| Crystal | Space group | Case | Method | VBM depth below vacuum [eV] |
|---|---|---|---|---|
| cubic ScRhTe | No. 216 | (111) face, a half layer of Te termination above Rh, from the bulk band edges | r²SCAN | 4.82 |